DFT results

formula & symmetry & system & method & remark & result \\
\hline
tantalum nitride (TaN) & #225 & in tension along [100], other stresses relaxed & r2SCAN & in r2SCAN the structure is unstable, or nearly so, even before it's strained & true axial stress σ$_{t}$ under 1% tensile strain 6.70 GPa; true axial stress σ$_{t}$ under 2.5% tensile strain 14.9 GPa; true axial stress σ$_{t}$ under 5% tensile strain 23.2 GPa; true axial stress σ$_{t}$ under 7.5% tensile strain 26.0 GPa; true axial stress σ$_{t}$ under 10% tensile strain 27.6 GPa; true axial stress σ$_{t}$ under 11.6% tensile strain 28.1 GPa \\
RuAl & Pm-3m & under a constant hydrostatic pressure of 8 GPa, in tension along [111], other stresses relaxed, stress and strain counted from the hydrostatic state & PBEsol & - & true axial stress σ$_{t}$ under 1% tensile strain 3.59 GPa; true axial stress σ$_{t}$ under 2.5% tensile strain 8.37 GPa; true axial stress σ$_{t}$ under 5% tensile strain 15.0 GPa; true axial stress σ$_{t}$ under 7.5% tensile strain 20.0 GPa; true axial stress σ$_{t}$ under 10% tensile strain 23.7 GPa; true axial stress σ$_{t}$ under 12.5% tensile strain 26.2 GPa \\
nickel monoaluminide (NiAl) & #221 & under a constant hydrostatic pressure of 8 GPa, in tension along [111], other stresses relaxed, stress and strain counted from the hydrostatic state & r2SCAN & - & true axial stress σ$_{t}$ under 1% tensile strain 3.50 GPa; true axial stress σ$_{t}$ under 2.5% tensile strain 8.20 GPa; true axial stress σ$_{t}$ under 5% tensile strain 14.9 GPa; true axial stress σ$_{t}$ under 7.5% tensile strain 20.0 GPa; true axial stress σ$_{t}$ under 10% tensile strain 23.9 GPa; true axial stress σ$_{t}$ under 12.5% tensile strain 26.7 GPa \\
aluminum nitride (AlN) & #186 & wurtzite structure, in tension along [0001], other stresses relaxed & RPBE & - & true axial stress σ$_{t}$ under 1% tensile strain 3.15 GPa; true axial stress σ$_{t}$ under 2.5% tensile strain 7.99 GPa; true axial stress σ$_{t}$ under 5% tensile strain 16.0 GPa; true axial stress σ$_{t}$ under 7.5% tensile strain 23.4 GPa; true axial stress σ$_{t}$ under 10% tensile strain 29.7 GPa; true axial stress σ$_{t}$ under 12.5% tensile strain 34.0 GPa \\
germanium (Ge) & #227 & ordered Pb-for-Ge substitution (1 per 16 Ge sites), neutral Ge15Pb cell of symmetry F-43m, in tension along [111], other stresses relaxed & r2SCAN & - & true axial stress σ$_{t}$ under 15% tensile strain 12.2 GPa; true axial stress σ$_{t}$ under 16.5% tensile strain 12.3 GPa; true axial stress σ$_{t}$ under 17.5% tensile strain 12.2 GPa; true axial stress σ$_{t}$ under 18.8% tensile strain 12.0 GPa; true axial stress σ$_{t}$ under 20% tensile strain 11.4 GPa \\
ruthenium (Ru) & #194 & under a constant hydrostatic pressure of 8 GPa, in tension along [0001], other stresses relaxed, stress and strain counted from the hydrostatic state & RPBE & - & true axial stress σ$_{t}$ under 1% tensile strain 5.62 GPa; true axial stress σ$_{t}$ under 2.5% tensile strain 13.6 GPa; true axial stress σ$_{t}$ under 5% tensile strain 25.4 GPa; true axial stress σ$_{t}$ under 7.5% tensile strain 35.3 GPa \\
Si & Fd-3m & in uniaxial strain normal to (110), lateral lattice held & r2SCAN & - & true axial stress σ$_{t}$ under 1.2% tensile strain 2.31 GPa; true axial stress σ$_{t}$ under 3% tensile strain 5.49 GPa; true axial stress σ$_{t}$ under 6% tensile strain 10.2 GPa; true axial stress σ$_{t}$ under 9% tensile strain 14.1 GPa; true axial stress σ$_{t}$ under 12% tensile strain 17.2 GPa; true axial stress σ$_{t}$ under 15% tensile strain 19.6 GPa \\
boron arsenide (BAs) & #216 & in tension along [100], other stresses relaxed & r2SCAN & - & true axial stress σ$_{t}$ under 1% tensile strain 2.63 GPa; true axial stress σ$_{t}$ under 2.5% tensile strain 6.57 GPa; true axial stress σ$_{t}$ under 5% tensile strain 13.1 GPa; true axial stress σ$_{t}$ under 7.5% tensile strain 19.4 GPa; true axial stress σ$_{t}$ under 10% tensile strain 25.3 GPa; true axial stress σ$_{t}$ under 12.5% tensile strain 30.9 GPa \\
titanium nitride (TiN) & #225 & under a constant hydrostatic tension of 2 GPa, in tension along [111], other stresses relaxed, stress and strain counted from the hydrostatic state & r2SCAN & past the first instability in r2SCAN & true axial stress σ$_{t}$ under 30% tensile strain 98.0 GPa; true axial stress σ$_{t}$ under 32.5% tensile strain 101.9 GPa; true axial stress σ$_{t}$ under 35% tensile strain 104.9 GPa; true axial stress σ$_{t}$ under 37.5% tensile strain 107.1 GPa; true axial stress σ$_{t}$ under 40% tensile strain 108.6 GPa; true axial stress σ$_{t}$ under 42.5% tensile strain 109.3 GPa \\
Ta & Im-3m & in uniaxial strain normal to (111), lateral lattice held & PBEsol & past the first instability in r2SCAN & true axial stress σ$_{t}$ under 27% tensile strain 34.3 GPa; true axial stress σ$_{t}$ under 30% tensile strain 35.5 GPa; true axial stress σ$_{t}$ under 33% tensile strain 36.3 GPa; true axial stress σ$_{t}$ under 36% tensile strain 36.9 GPa; true axial stress σ$_{t}$ under 39% tensile strain 37.3 GPa; true axial stress σ$_{t}$ under 42% tensile strain 37.5 GPa \\
Nb & Im-3m & in tension along [110], other stresses relaxed & r2SCAN & - & true axial stress σ$_{t}$ under 1% tensile strain 0.42 GPa; true axial stress σ$_{t}$ under 1.75% tensile strain 0.70 GPa; true axial stress σ$_{t}$ under 2.5% tensile strain 0.71 GPa \\
strontium titanate (SrTiO$_{3}$) & #221 & cubic perovskite structure, in tension along [100], other stresses relaxed & r2SCAN & in r2SCAN the structure is unstable, or nearly so, even before it's strained & true axial stress σ$_{t}$ under 30% tensile strain 24.0 GPa \\
aluminum (Al) & #225 & under a constant hydrostatic pressure of 4 GPa, in tension along [111], other stresses relaxed, stress and strain counted from the hydrostatic state & PBEsol & - & true axial stress σ$_{t}$ under 1% tensile strain 1.19 GPa; true axial stress σ$_{t}$ under 2.5% tensile strain 2.84 GPa; true axial stress σ$_{t}$ under 5% tensile strain 5.30 GPa; true axial stress σ$_{t}$ under 7.5% tensile strain 7.46 GPa; true axial stress σ$_{t}$ under 10% tensile strain 9.33 GPa; true axial stress σ$_{t}$ under 12.5% tensile strain 10.9 GPa \\
hafnium oxide (HfO$_{2}$) & #14 & baddeleyite structure, axes a < b < c, β = 100°, in tension along [010], other stresses relaxed & r2SCAN & - & true axial stress σ$_{t}$ under 10.9% tensile strain 28.3 GPa; true axial stress σ$_{t}$ under 11.2% tensile strain 28.2 GPa; true axial stress σ$_{t}$ under 11.6% tensile strain 27.9 GPa \\
carbon (C) & #194 & graphitic structure, in tension along [2-1-10], other stresses relaxed & optB88-vdW & - & true axial stress σ$_{t}$ under 15% tensile strain 97.0 GPa; true axial stress σ$_{t}$ under 17.5% tensile strain 103.8 GPa; true axial stress σ$_{t}$ under 18.8% tensile strain 107.0 GPa; true axial stress σ$_{t}$ under 20% tensile strain 109.2 GPa; true axial stress σ$_{t}$ under 22.5% tensile strain 112.2 GPa; true axial stress σ$_{t}$ under 25% tensile strain 112.9 GPa \\
zirconia (ZrO$_{2}$) & #137 & tetragonal structure, in tension along [001], other stresses relaxed & PBEsol & past the first instability in r2SCAN & true axial stress σ$_{t}$ under 16% tensile strain 18.3 GPa; true axial stress σ$_{t}$ under 17.5% tensile strain 18.3 GPa; true axial stress σ$_{t}$ under 20% tensile strain 18.0 GPa; true axial stress σ$_{t}$ under 22.5% tensile strain 17.2 GPa \\